Computed values

formula; space group; case; method; remark; result
first transition state in the aqueous cleavage of the Si-O bond of Si(OH)3-OH by water (helped by F⁻); -; "3 further explicit waters, etchant at 1 mol/L, associative path; at this point: Si-O forms and 2 H transfers"; B3LYP-D4/C-PCM; -; "Si-O distance (bond to the leaving group) 1.690 Å; magnitude of the imaginary frequency 562 cm-1; Si-O distance (forming bond) 1.875 Å; angle between the forming bond and the bond to the leaving group 90 degrees"
amorphous mixed oxide of indium, gallium and zinc in the atomic proportions 2:1:2; -; "O atom (bonded to 2 In and 1 Zn; 2.94 Å from the defect) at an O vacancy (charge +2; the missing O was bonded to 2 In and 1 Zn; nearest metals In at 2.2 Å, In at 2.3 Å, Zn at 2.5 Å, Zn at 2.9 Å and Ga at 3.5 Å)"; LAK on r2SCAN geometries; "such values missed their lab check; a learned potential made the glass"; quadrupole coupling C_Q of ¹⁷O 5.01 MHz
V_N carrying 2 extra H atoms near the Si3N4/Si(001) heterointerface; -; 2.1 Å into the amorphous Si3N4 from interface 1; HSE06; "one site in one model; includes a wider rearrangement of the stack; the defect moves or rebonds away from this site; this method missed its lab check"; transition level above valence band of Si (+3/-1) 0.15 eV
amorphous In-Ga-Zn oxide (In:Ga:Zn = 1:3:2); -; Zn atom (bonded to 4 O at 1.87 to 2.10 Å), defect-free, quenched sample 6; HSE06 on r2SCAN geometries; "such values missed their lab check; a learned potential made the glass"; quadrupole coupling C_Q of ⁶⁷Zn -27.3 MHz
monoclinic zirconium dioxide; -; F–Nb complex (F_i–Nb_Zr), charge +1, spin 1/2, about C1 symmetry, nucleus: Zr with 7 O at 2.05 to 2.28 Å, 3.03 Å from the atom with the most spin; r2SCAN on HSE06 geometries; a lower, rearranged state exists; "quadrupole coupling eQVzz/h of ⁹¹Zr -21.5 MHz; net spin on the atom (in its Voronoi cell) -0.006 electrons"
gas-phase ZrH2Cl2···BH3 adduct formed prior to ligand exchange to ZrH3Cl and BH2Cl; -; singlet; PW6B95-D3(BJ)//ωB97X-D3(BJ); not checked against measurements; enthalpy at 298 K relative to the separated reactants -242.6 kJ/mol
F-covered monoclinic HfO2(-111), 18.3 F atoms/nm²; -; "reaction Hf(hfac)3* + F* → Hf vacancy + HfF(hfac)3(g) at a top Hf atom (originally bonded to 6 F; already out on the surface, 6.3 Å from its lattice site), in a rebuilt form of the surface, 1.31 nm² cell"; r2SCAN+rVV10; "not checked against measurements; crowded by its periodic images; the surface has many rebuilt forms, and lower ones may exist; the surface is metastable, as it has a lower form"; desorption energy of the etch product 3.12 eV
aluminum arsenide; F-43m, cubic; under a constant hydrostatic tension of 2 GPa, in tension along [111], other stresses relaxed, stress and strain counted from the hydrostatic state; r²SCAN; -; lowest phonon frequency (over a small supercell's wavevectors without the translations, negative if imaginary, at 15% tensile strain) 2.75 THz
amorphous ternary oxide containing gallium and zinc in a mole ratio of 5 to 1; -; "Zn atom (neighbours O at 1.90, 1.95 and 1.98 Å; nearest metal Ga at 3.02 Å; 2.55 Å from the defect) at interstitial H (charge +1; as a hydroxyl; nearest metals Ga at 2.3 Å, Ga at 2.5 Å, Zn at 2.6 Å, Ga at 2.6 Å and Zn at 3.1 Å)"; LAK ΔSCF on r2SCAN geometries; "not checked against measurements; a learned potential made the glass; without the cell's charged background, about 0.2 eV higher per unit of positive charge"; core-level Zn 2p binding-energy shift (relative to its element's mean in the defect-free film) 0.68 eV
rutile stannic oxide; -; Co atom occupying a Sn lattice site (Co_Sn), charge +1, spin 1, about C2v symmetry, nucleus: O with 1 Co at 1.99 Å and 2 Sn at 2.28 Å, 1.99 Å from the atom with the most spin; HSE06; the ground state is unsure; "principal ¹⁷O hyperfine value (smallest in size) 35.3 MHz; principal ¹⁷O hyperfine value (middle in size) 35.8 MHz; principal ¹⁷O hyperfine value (largest in size) -157 MHz; core-polarization part of the isotropic ¹⁷O hyperfine coupling 55.5 MHz"
isolated Au adatom on Pt(111) under 1.5% biaxial tensile strain; -; -; RPBE; not checked against measurements; hopping diffusion barrier in the easiest direction 0.195 eV
Si(100)-(2×1), with one I on each dimer atom; -; etch step (*Si)2(*SiI)SiI + H2O(g) + H2O(g) → (*Si)2(*SiI)Si(OH) + HI(g) + H2O(g) (H2O replacing I, with a second H2O as the proton's relay), 1.18 nm² cell; transition-state theory on HSE06-D3(BJ)//r2SCAN+rVV10; "r2SCAN+rVV10 missed its lab check on barriers; a higher saddle may lie on the way; includes the strain of a crowded layer"; "log10 of the rate constant of crossing the barrier in s⁻¹ (from the adsorbed state, 25 °C) -10.1; log10 of the rate constant of crossing the barrier in s⁻¹ (from the adsorbed state, 250 °C) -2.4; log10 of the rate constant of crossing the barrier in s⁻¹ (from the adsorbed state, 600 °C) 1.5"
monoclinic HfO2(-111) ALD starting surface with 2.3 terminal hydroxyls and 2.3 bridging hydroxyls (OH) per nm²; -; reaction Cr(CO)6 → Cr(CO)5* + CO (neutral ligand's displacement), 1.31 nm² cell; r2SCAN+rVV10; -; "zero-point correction to the transition-state energy (relative to the separated reactants) -0.04 eV; zero-point correction to the reaction energy (from the separated reactants to the separated products) -0.04 eV"
InAlP2 (P-4m2) with Mg on 12.5% of the In sites (1.4×10²¹ cm⁻³); -; ordered alloy, periodic array of neutral dopants, at the undoped r2SCAN lattice, no spin-orbit coupling; LAK on r2SCAN geometries; the same calculation in HSE06 missed its lab check; calculated change in the band gap on doping (between the host-like band edges) 0.050 eV
H3PO4-assisted hydrolysis of the Si–O bond in the SiO2 cluster model SiF3-OSiF3 in aqueous solution; -; 3 further explicit waters, etchant at 1 mol/L, associative path; ωB97M-V/SMD//B3LYP-D4; this method missed its lab check; "Gibbs energy barrier at 25 °C (largest rise from the reactants or any minimum reached first) 29.9 kJ/mol; log10 of the Eyring rate per bond in s⁻¹ (25 °C, 1 mol/L of etchant) 7.6; log10 of the second-order Eyring rate constant per bond in L mol⁻¹ s⁻¹ (25 °C, dilute limit) 7.6"
amorphous ternary oxide containing indium and gallium in a mole ratio of 1 to 1; -; O atom (bonded to 2 In and 2 Ga at 1.89 to 2.29 Å) (the higher in coupling of 2 such), defect-free, quenched sample 8; HSE06 on r2SCAN geometries; "such values missed their lab check; a learned potential made the glass"; quadrupole coupling C_Q of ¹⁷O 2.92 MHz
amorphous ternary oxide containing gallium and zinc in a mole ratio of 1 to 2; -; "O atom (bonded to 1 Ga and 2 Zn; 2.79 Å from the defect) at an O vacancy holding two H (charge 0; as two H on metals; the missing O was bonded to 1 Ga and 3 Zn; nearest metals Ga at 1.8 Å, Zn at 2.1 Å, Zn at 2.2 Å, Zn at 3.1 Å and Zn at 3.2 Å)"; HSE06 on r2SCAN geometries; "such values missed their lab check; a learned potential made the glass; includes a lasting rearrangement of the glass"; quadrupole coupling C_Q of ¹⁷O 5.83 MHz
gas-phase ligand exchange between SiH2I2 and SiF4 to form SiHFI2 and SiHF3; -; -; ωB97M-V//ωB97X-D3(BJ); not checked against measurements; "reaction enthalpy at 298 K 10.5 kJ/mol; Gibbs energy of reaction at 100 °C and 1 bar 3.3 kJ/mol; Gibbs energy of reaction at 200 °C and 1 bar 1.4 kJ/mol; Gibbs energy of reaction at 300 °C and 1 bar -0.4 kJ/mol; Gibbs energy of reaction at 400 °C and 1 bar -2.3 kJ/mol"
interstitial Rh in amorphous Ga2O3; -; Fermi level at mid-gap; PBEsol on r2SCAN geometries; "not checked against measurements; a learned potential made the glass"; most stable charge state 2 e
extra H atom at an interstitial site near the amorphous Al2O3/amorphous SiO2 interface; -; 3.0 Å into the amorphous Al2O3 from interface 1, bonded to 1 O at charge +1, bonded to 2 Al at charge -1; HSE06; "one site in one model; the H stays a proton, with its electrons on the stack's own atoms"; "net spin moment (charge state 0) 1 μB; length of the H atom's shortest bond, to O (charge state 0) 0.973 Å; intrinsic atomic orbital (IAO) charge of the H atom (charge state 0) 0.39 e; largest Hirshfeld spin of one atom, on Al (charge state 0) 0.32 μB"
surface step SiH4* + Br* → SiH3* + HBr* on the Si-terminated (112) surface of tetragonal MoSi2 with 6.5 pre-adsorbed Br per nm²; -; 1.24 nm² cell; rev-vdW-DF2; "this method missed its lab check on clean surfaces' barriers; the layer has a lower arrangement that the search missed; the surface itself rearranges; the layer rearranges into a higher form than its reference, and a lower one may exist"; energy of the transition state less that on the clean surface, both relative to the gas 1.29 eV
Ru at the coherent interface of Ir(111) with Ru(0001); -; one solute atom per 0.77 nm², matched at 1:1 surface cells, rotated by 0°, Ru strained by 0.5% and 0.5%; RPBE; "the same calculation in r2SCAN missed its lab check; an idealized interface, with no sites tried inside the Ru; the conductor would break within itself first"; Rice-Wang change in the work of separation per solute atom (negative if embrittling) (solute on the Ir fracture surface) -0.14 eV
near-interface Si dangling bond backed by three O, SiO2 on Si0.5Ge0.5(001) strained to Si; -; 3.6 Å into the amorphous SiO2 from interface 2, total charge 0, reaction: Si-F + H2O → Si-OH + HF; r²SCAN; "one path at one site in one model; the products have a lower arrangement; not checked against measurements"; energy of the final state relative to the neutral passivated site alone and H2O in the gas 0.38 eV
solid C10H24B2N4 (SMILES CN(C)B(C#CB(N(C)C)N(C)C)N(C)C); -; molecular crystal, space group P-1, 4 formula units per primitive cell; PBE0-D4//rev-vdW-DF2; the same calculation in rev-vdW-DF2 missed its lab check on differences between like compounds; "static sublimation energy (no vibrations) 102.5 kJ/mol; sublimation enthalpy at 298 K (estimated as the static energy minus 2RT) 97.6 kJ/mol; D4 dispersion part of the static sublimation energy 116.1 kJ/mol"
alpha-cristobalite SiO2 (101) surface carrying 4.9 × 10¹⁴ single silanols/cm²; -; "band of the antisymmetric Hf-Cl stretch of Cl bonded to Hf (mixed with the skeletal bend at Hf bonded to two Cl and three O; 2 modes per cell) at the reacting site after the step O-HfCl3* + iPrOH → O-HfCl2(OiPr)* + HCl (earlier: HfCl4 binds at O-H and loses Cl as HCl), 1.6 nm² cell"; r2SCAN+rVV10; "not checked against measurements; the product may have lower forms; less sure, as it couples to atoms that were held"; infrared intensity (per cell, field normal to the surface) 10 km/mol
GeH(OCH3)3 + CH3OH → Ge(OCH3)4 + H2 protolysis transition state in the gas phase; -; singlet path; ωB97X-D3(BJ); -; "Ge-H distance (breaking bond) 1.88 Å; Ge-H Mayer bond order (breaking bond) 0.46; H-O distance (breaking bond) 1.19 Å; H-O Mayer bond order (breaking bond) 0.45; Ge-O distance (forming bond) 1.94 Å; Ge-O Mayer bond order (forming bond) 0.61"
polar orthorhombic (Pca21) HfO2 with Y on 6.25% of the cation sites and compensating vacancies on 1.56% of the O sites; -; (111) film at -3% biaxial strain, one quasi-random Hf30Y2O63 cell, uniform polarization reversal with the polar and spacer layers swapping roles; r²SCAN; not checked against measurements; "energy of the reversed state relative to the start, with the dopants left in place 19.3 meV per formula unit; spontaneous polarization (half the charge switched along c) 52.5 μC/cm²"
disilicon dinitride oxide; Cmc2_1, orthorhombic; Co atom occupying a Si lattice site (Co_Si), charge -2, spin 3/2, about C1 symmetry, nucleus: Si with 1 O at 1.64 Å and 3 N at 1.64 to 1.74 Å, 2.98 Å from the atom with the most spin; HSE06; -; "net spin on the atom (in its Voronoi cell) 0.006 electrons; net p spin on the atom (in its PAW sphere) 0.002 electrons; net d spin on the atom (in its PAW sphere) 0.002 electrons"
CuAu-ordered AlGaAs2; P-4m2, tetragonal; Re atom occupying an Al lattice site (Re_Al), an ordered alloy; HSE06; a charge may not be stable; "highest stable charge 2 e; lowest stable charge -1 e"
IGZO; P2/m, monoclinic; F–F complex (F_i–F_i), with its cations ordered, net spin 1 μB at charge -1 and 0 μB at charge -2, in a metastable form at charge -2; HISS; "one charge is never the lowest (negative U); this method missed its lab check"; "transition level above valence band (-1/-2) 2.38 eV; transition level below conduction band (-1/-2) 1.67 eV"
amorphous ternary oxide containing indium and gallium in a mole ratio of 1 to 2; -; Ga atom (bonded to 5 O at 1.87 to 1.98 Å) (the lower in coupling of 2 such), defect-free, quenched sample 7; HSE06 on r2SCAN geometries; "such values missed their lab check; a learned potential made the glass"; quadrupole coupling C_Q of ⁷¹Ga 10.6 MHz
reaction Ni(PF3)* → Ni* + PF3* on Ni-terminated δ-Ni2Si(100) (axes b < a < c) precovered with 8.6 SiCl per nm²; -; 1.05 nm² cell; optB88-vdW//rev-vdW-DF2; "the same calculation in rev-vdW-DF2 missed its lab check on clean surfaces' barriers; the layer rearranges into a higher form than its reference, and a lower one may exist; the layer has a lower arrangement that the search missed"; activation barrier from the adsorbed reactant 0.26 eV